DFT results

triclinic ZrTi₂Nb₃Ni₉ (P1, triclinic) was studied in DFT (r2SCAN), where its enthalpy of formation equals -0.20 eV per atom.
Within DFT (PBEsol), a (111) film of K2VBr6 (about 12 Å thick (on the ordered crystal's own axes), with Rb for the outermost K) is found to have an electron work function of 5.30 eV.
Within PET-OMat-S (machine-learned potential), a neutral aluminum antisite on the cobalt site in cubic Co₂AlGe (Fm3̄m, cubic) (relative to the pure elements, supercell of 32 atoms) is found to have a ΔE_f of 1.84 eV.
tetragonal BaAgBi (P4/nmm, tetragonal) was studied in DFT (PBEsol), where its calculated band gap E_g equals 0.00 eV.